First-principles data

## AlN (wurtzite), Y content 16.7% of cation sites, (0001) film, ε<sub>xx</sub> = ε<sub>yy</sub> = +3%, single SQS cell (Al<sub>40</sub>Y<sub>8</sub>N<sub>48</sub>), single ferroelectric domain
DFT (PBEsol) results
remark: not checked against measurements
e33 piezoelectric coefficient: 2.53 C/m2
e31 piezoelectric coefficient: -0.60 C/m2
e15 piezoelectric coefficient: -0.19 C/m2
e<sub>31</sub>,eff of a substrate-clamped thin film: -1.89 C/m2

## wurtzite-structure AlN containing 8.33 at.% calcium and 8.33 at.% zirconium relative to total cations, (0001) film, ε<sub>xx</sub> = ε<sub>yy</sub> = -2%, single SQS cell (Al<sub>40</sub>Ca<sub>4</sub>Zr<sub>4</sub>N<sub>48</sub>), single ferroelectric domain
DFT-LDA results
remark: not checked against measurements
e33 piezoelectric coefficient: 1.42 C/m2
e31 piezoelectric coefficient: -0.79 C/m2
e15 piezoelectric coefficient: -0.57 C/m2
e<sub>31</sub>,eff of a substrate-clamped thin film: -1.35 C/m2

## HfO<sub>2</sub>:Yb (Pca2₁, 6.25% cation-site substitution, 1.56% of O sites vacant for charge balance), unstressed, one Hf<sub>30</sub>Yb<sub>2</sub>O<sub>63</sub> special quasi-random structure, single-domain, long axis labelled 1, positive 3 along the polarization relative to the fluorite parent phase
DFT (r2SCAN) results
remark: not checked against measurements
e33 piezoelectric coefficient: -1.17 C/m2
e31 piezoelectric coefficient: -1.57 C/m2
e32 piezoelectric coefficient: -1.36 C/m2
e15 piezoelectric coefficient: -0.24 C/m2
e24 piezoelectric coefficient: 0.60 C/m2

## HfO<sub>2</sub>:La (Pca2₁, 18.8% cation-site substitution, 4.69% of O sites vacant for charge balance), unstressed, one Hf<sub>26</sub>La<sub>6</sub>O<sub>61</sub> special quasi-random structure, single-domain, long axis labelled 1, positive 3 along the polarization relative to the fluorite parent phase
hybrid DFT (HSE06) results
remark: not checked against measurements; the polar phase is strongly distorted
e33 piezoelectric coefficient: -0.83 C/m2
e31 piezoelectric coefficient: -1.04 C/m2
e32 piezoelectric coefficient: -0.72 C/m2
e15 piezoelectric coefficient: -0.02 C/m2
e24 piezoelectric coefficient: 0.33 C/m2

## HfO<sub>2</sub>:Gd (Pca2₁, 6.25% cation-site substitution, 1.56% of O sites vacant for charge balance), (001)-oriented film, ε = 0% (biaxial), one Hf<sub>30</sub>Gd<sub>2</sub>O<sub>63</sub> special quasirandom structure, monodomain, x1 along the long cell axis, x3 along P referenced to fluorite
DFT-LDA results
remark: not checked against measurements
e33 piezoelectric coefficient: -1.47 C/m2
e31 piezoelectric coefficient: -1.07 C/m2
e32 piezoelectric coefficient: -1.35 C/m2
e15 piezoelectric coefficient: -0.12 C/m2
e24 piezoelectric coefficient: 0.68 C/m2

## HfO<sub>2</sub>:Y (Pca2₁, 6.25% cation-site substitution, 1.56% of O sites vacant for charge balance), (001)-oriented film, ε = -1% (biaxial), one Hf<sub>30</sub>Y<sub>2</sub>O<sub>63</sub> special quasirandom structure, monodomain, x1 along the long cell axis, x3 along P referenced to fluorite
DFT (PBEsol) results
remark: not checked against measurements
e33 piezoelectric coefficient: -1.00 C/m2
e31 piezoelectric coefficient: -0.93 C/m2
e32 piezoelectric coefficient: -1.32 C/m2
e15 piezoelectric coefficient: -0.07 C/m2
e24 piezoelectric coefficient: 0.72 C/m2

## Ge-doped Pca21 ZrO<sub>2</sub>, 12.5% of cation sites, with (100)-layered dopants occupying adjacent cation planes in sequence, 0 GPa, relaxed Zr<sub>28</sub>Ge<sub>4</sub>O<sub>64</sub> supercell, single domain, 1-axis on the long axis, 3-axis on the polarization vector as defined from cubic fluorite
r2SCAN+rVV10 results
remark: not checked against measurements
e33 piezoelectric coefficient: -1.53 C/m2
e31 piezoelectric coefficient: -1.52 C/m2
e32 piezoelectric coefficient: -1.78 C/m2
e15 piezoelectric coefficient: -0.20 C/m2
e24 piezoelectric coefficient: 0.77 C/m2

## wurtzite-structure Al<sub>0.75</sub>Sc<sub>0.25</sub>N containing 4.17 at.% zinc and 4.17 at.% silicon relative to total cations, no applied stress, one SQS realization with cell contents Al<sub>32</sub>Sc<sub>12</sub>Si<sub>2</sub>Zn<sub>2</sub>N<sub>48</sub>, uniformly poled (one domain)
DFT (PBEsol) results
remark: not checked against measurements
e33 piezoelectric coefficient: 2.31 C/m2
e31 piezoelectric coefficient: -0.73 C/m2
e15 piezoelectric coefficient: -0.30 C/m2
e<sub>31</sub>,eff of a substrate-clamped thin film: -2.02 C/m2

## wurtzite GaN with Mg on 18.8% of the cation sites and compensating vacancies on 6.25% of the N sites, stress-free, one quasi-random Ga39Mg9N45 cell, single domain
hybrid DFT (HSE06) results
remark: not checked against measurements
e33 piezoelectric coefficient: 0.90 C/m2
e31 piezoelectric coefficient: -0.39 C/m2
e15 piezoelectric coefficient: -0.30 C/m2
e<sub>31</sub>,eff of a substrate-clamped thin film: -0.65 C/m2

## HfO<sub>2</sub>:In (Pca2₁, 6.25% cation-site substitution, 1.56% of O sites vacant for charge balance), (111)-oriented film, ε = 0% (biaxial), one Hf<sub>30</sub>In<sub>2</sub>O<sub>63</sub> special quasirandom structure, monodomain, x1 along the long cell axis, x3 along P referenced to fluorite
DFT (PBEsol) results
remark: not checked against measurements
e33 piezoelectric coefficient: -1.18 C/m2
e31 piezoelectric coefficient: -1.42 C/m2
e32 piezoelectric coefficient: -1.21 C/m2
e15 piezoelectric coefficient: -0.15 C/m2
e24 piezoelectric coefficient: 0.63 C/m2

## polar Pca2₁ phase of ZrO<sub>2</sub> with 3.12 cat.% Al and 3.12 cat.% Ta, unstressed, one Zr<sub>30</sub>AlTaO<sub>64</sub> special quasi-random structure, single-domain, long axis labelled 1, positive 3 along the polarization relative to the fluorite parent phase
DFT (PBEsol) results
remark: not checked against measurements
e33 piezoelectric coefficient: -1.66 C/m2
e31 piezoelectric coefficient: -1.95 C/m2
e32 piezoelectric coefficient: -1.92 C/m2
e15 piezoelectric coefficient: -0.32 C/m2
e24 piezoelectric coefficient: 0.84 C/m2

## HfO<sub>2</sub> (Pca2₁), coherently strained (111) film, +3% biaxial, single ferroelectric domain, 1-axis long, 3-axis parallel to the fluorite-referenced polarization
DFT (r2SCAN) results
remark: not checked against measurements
e33 piezoelectric coefficient: -2.23 C/m2
e31 piezoelectric coefficient: -4.80 C/m2
e32 piezoelectric coefficient: -2.51 C/m2
e15 piezoelectric coefficient: -0.82 C/m2
e24 piezoelectric coefficient: 0.56 C/m2

## ZnO (wurtzite), Y content 8.33% of cation sites, compensating cation vacancies 4.17% of cation sites, no applied stress, one SQS realization with cell contents Zn<sub>42</sub>Y<sub>4</sub>O<sub>48</sub>, uniformly poled (one domain)
DFT-LDA results
remark: not checked against measurements; functionals disagree widely
e33 piezoelectric coefficient: 1.13 C/m2

## GaN (wurtzite), La content 25% of cation sites, no applied stress, one SQS realization with cell contents Ga<sub>36</sub>La<sub>12</sub>N<sub>48</sub>, uniformly poled (one domain)
r2SCAN+rVV10 results
remark: not checked against measurements
e33 piezoelectric coefficient: 1.03 C/m2
e31 piezoelectric coefficient: -0.74 C/m2
e15 piezoelectric coefficient: -0.57 C/m2
e<sub>31</sub>,eff of a substrate-clamped thin film: -1.16 C/m2

## AlN (wurtzite), Gd content 33.3% of cation sites, (0001) film, ε<sub>xx</sub> = ε<sub>yy</sub> = -2%, single SQS cell (Al<sub>32</sub>Gd<sub>16</sub>N<sub>48</sub>), single ferroelectric domain
DFT-LDA results
remark: not checked against measurements
e33 piezoelectric coefficient: 1.45 C/m2
e31 piezoelectric coefficient: -0.88 C/m2
e15 piezoelectric coefficient: -0.69 C/m2
e<sub>31</sub>,eff of a substrate-clamped thin film: -1.61 C/m2

## ferroelectric orthorhombic (Pca2_1) ZrO<sub>2</sub> with 3.12% uncompensated oxygen vacancies (per O site), film orientation: (001), biaxial strain: -2%, cell: Zr<sub>32</sub>O<sub>62</sub>, single domain, long axis: 1, polarization direction (fluorite reference): 3
DFT (r2SCAN) results
remark: not checked against measurements
e33 piezoelectric coefficient: -1.18 C/m2
e31 piezoelectric coefficient: -0.95 C/m2
e32 piezoelectric coefficient: -1.87 C/m2
e15 piezoelectric coefficient: -0.08 C/m2
e24 piezoelectric coefficient: 0.85 C/m2

## wurtzite AlN with Zn on 8.33% of the cation sites and Zr on 8.33% of the cation sites, (0001) film at -2% biaxial strain, one quasi-random Al40Zn4Zr4N48 cell, single domain
DFT (PBEsol) results
remark: not checked against measurements
e33 piezoelectric coefficient: 1.48 C/m2
e31 piezoelectric coefficient: -0.81 C/m2
e15 piezoelectric coefficient: -0.51 C/m2
e<sub>31</sub>,eff of a substrate-clamped thin film: -1.32 C/m2

## layered Y-doped Pca2₁ ZrO<sub>2</sub>, Y on 6.25% of cation sites filling adjacent cation planes ⊥ b in turn, with compensating vacancies on 1.56% of O sites, 0 GPa, relaxed Zr<sub>30</sub>Y<sub>2</sub>O<sub>63</sub> supercell, single domain, 1-axis on the long axis, 3-axis on the polarization vector as defined from cubic fluorite
DFT (r2SCAN) results
remark: not checked against measurements
e33 piezoelectric coefficient: -1.49 C/m2
e31 piezoelectric coefficient: -1.71 C/m2
e32 piezoelectric coefficient: -1.90 C/m2
e15 piezoelectric coefficient: -0.26 C/m2
e24 piezoelectric coefficient: 0.71 C/m2

## Al<sub>0.67</sub>Sc<sub>0.33</sub>N (wurtzite), In content 4.17% of cation sites, no applied stress, one SQS realization with cell contents Al<sub>30</sub>Sc<sub>16</sub>In<sub>2</sub>N<sub>48</sub>, uniformly poled (one domain)
DFT (r2SCAN) results
remark: not checked against measurements
e33 piezoelectric coefficient: 2.37 C/m2
e31 piezoelectric coefficient: -0.70 C/m2
e15 piezoelectric coefficient: -0.24 C/m2
e<sub>31</sub>,eff of a substrate-clamped thin film: -2.17 C/m2

## ZrO<sub>2</sub>:In (Pca2₁, 6.25% cation-site substitution, 1.56% of O sites vacant for charge balance), (111)-oriented film, ε = +2% (biaxial), one Zr<sub>30</sub>In<sub>2</sub>O<sub>63</sub> special quasirandom structure, monodomain, x1 along the long cell axis, x3 along P referenced to fluorite
DFT-LDA results
remark: not checked against measurements
e33 piezoelectric coefficient: -1.40 C/m2
e31 piezoelectric coefficient: -1.47 C/m2
e32 piezoelectric coefficient: -1.67 C/m2
e15 piezoelectric coefficient: -0.17 C/m2
e24 piezoelectric coefficient: 0.77 C/m2

## polar orthorhombic (Pca21) Hf<sub>0.5</sub>Zr<sub>0.5</sub>O<sub>2</sub> with Ti on 9.38% of the cation sites, unstressed, one Zr<sub>15</sub>Hf<sub>14</sub>Ti<sub>3</sub>O<sub>64</sub> special quasi-random structure, single-domain, long axis labelled 1, positive 3 along the polarization relative to the fluorite parent phase
DFT (r2SCAN) results
remark: not checked against measurements
e33 piezoelectric coefficient: -1.95 C/m2
e31 piezoelectric coefficient: -3.33 C/m2
e32 piezoelectric coefficient: -2.26 C/m2
e15 piezoelectric coefficient: -0.59 C/m2
e24 piezoelectric coefficient: 0.62 C/m2

## HfO<sub>2</sub>:Ca (Pca2₁, 3.12% cation-site substitution, 1.56% of O sites vacant for charge balance), (001)-oriented film, ε = 0% (biaxial), one Hf<sub>31</sub>CaO<sub>63</sub> special quasirandom structure, monodomain, x1 along the long cell axis, x3 along P referenced to fluorite
DFT (r2SCAN) results
remark: not checked against measurements
e33 piezoelectric coefficient: -1.17 C/m2
e31 piezoelectric coefficient: -1.61 C/m2
e32 piezoelectric coefficient: -1.43 C/m2
e15 piezoelectric coefficient: -0.26 C/m2
e24 piezoelectric coefficient: 0.57 C/m2

## polar Pca2₁ phase of HfO<sub>2</sub> with 3.12 cat.% Ca and 6.25 cat.% Nb, unstressed, one Hf<sub>29</sub>Nb<sub>2</sub>CaO<sub>64</sub> special quasi-random structure, single-domain, long axis labelled 1, positive 3 along the polarization relative to the fluorite parent phase
DFT (r2SCAN) results
remark: not checked against measurements
e33 piezoelectric coefficient: -1.26 C/m2
e31 piezoelectric coefficient: -2.03 C/m2
e32 piezoelectric coefficient: -1.52 C/m2
e15 piezoelectric coefficient: -0.30 C/m2
e24 piezoelectric coefficient: 0.69 C/m2

## wurtzite Al0.75Sc0.25N with Ga on 16.7% of the cation sites, (0001) film at +1% biaxial strain, one quasi-random Al28Sc12Ga8N48 cell, single domain
DFT (r2SCAN) results
remark: not checked against measurements
e33 piezoelectric coefficient: 2.23 C/m2
e31 piezoelectric coefficient: -0.60 C/m2
e15 piezoelectric coefficient: -0.20 C/m2
e<sub>31</sub>,eff of a substrate-clamped thin film: -1.74 C/m2